DFT results

With GGA-PBEsol, we obtain for thenardite (Na2SO4) in Fddd (remark: doubtful) a mh* (harmonic average over directions) of 4.359 mₑ. Calculations on 4H diamond (C) in P63/mmc with B3PW91 yield a calculated bandgap of 6.7 eV. In experiments on C (phase not stated), the band gap is 5.47 eV (indirect).